Simulation summary

PBEsol gives AuBi3 (space group P4/mmm) (under 4 GPa) an average DOS within approximately ±0.2 eV of the Fermi level of 0.448 states/eV per atom and a mean carrier speed at the Fermi energy of 11.21 10⁵ m/s.